Calculated properties

The reaction O-[C3H9Si]* + Hf(OiPr)4 → O-Hf(OiPr)3* + [C3H9Si]OiPr (Hf(OiPr)4 = tetraisopropoxohafnium) at a full inhibitor layer of (dimethylamino)trimethylsilane (bound by SiMe3(NMe2) + H* → SiC3H9* + C2H7N; 2.5 per nm²) on amorphous HfO2 with 6.7 OH per 100 Å² of surface (1.19 nm² supercell) was studied in r2SCAN+rVV10 (remark: not checked against measurements; crowded by its periodic images; one patch of a glass that a learned potential made), where its activation energy from the adsorbed state equals 1.13 eV.
Within transition-state theory on optB88-vdW//r2SCAN+rVV10, the reaction [C6H6N]* + Mo(MeCp)(CO)2(NO) → [C6H6N]Mo(MeCp)(CO)(NO)* + CO (Mo(MeCp)(CO)2(NO) = dicarbonyl(methylcyclopentadienyl)(nitrosyl)molybdenum) at a full inhibitor layer of aniline (bound by aniline → C6H6N* + ½ H2; 4.5 per nm²) on clean (100) surface of TiN (surface cell area 1.78 nm², p = 10 Pa) (remark: not checked against measurements; from a constrained structure, not a true saddle; its electronic state is in doubt; with estimated vibrations) is found to have a log10(k/s⁻¹) from the adsorbed state at 250 °C of -30.0.
Within rev-vdW-DF2//r2SCAN+rVV10, the reaction [C9H15N2]* + Hf(NMe2)4 → NMe2* + [C9H15N2]Hf(NMe2)3* (Hf(NMe2)4 = tetrakis(dimethylamido)hafnium) at a full inhibitor layer of 1,3-diisopropylimidazol-2-ylidene (bound by IiPr → C9H15N2* + ½ H2; 1.9 per nm²) on clean Ru(0001) surface (1.57 nm² supercell) (remark: not checked against measurements; from a constrained structure, not a true saddle) is found to have a ΔE‡ relative to the separated reactants of 3.73 eV and an activation energy from the adsorbed state of 4.37 eV.
The reaction O-H* + Cu(dmap)2 → O-Cu(dmap)* + Hdmap (Cu(dmap)2 = bis(1-dimethylamino-2-propoxo)copper) at a full inhibitor layer of (dimethylamino)trimethylsilane (bound by SiMe3(NMe2) + H* → SiC3H9* + C2H7N; 2.8 per nm²) on amorphous SiO2 with 4.1 OH per 100 Å² of surface (1.45 nm² supercell) was studied in HSE06-D3(BJ)//r2SCAN+rVV10 (remark: not checked against measurements; crowded by its periodic images; one patch of a glass that a learned potential made; the slab has a lower form), where its activation energy from the adsorbed state equals 1.96 eV.
HfCl4 adsorbed on a full inhibitor layer of phenylphosphonic acid (bound by PhPO3H2 → PC6H6O3* + ½ H2; 2.0 per nm²) on bare W(110) (1.48 nm² cell, gas at 10 Pa) was studied in transition-state theory on r2SCAN+rVV10 (remark: not checked against measurements; with estimated vibrations), where its log10(θ) at adsorption-desorption equilibrium for the intact molecule, 250 °C, reactions ignored equals -0.4.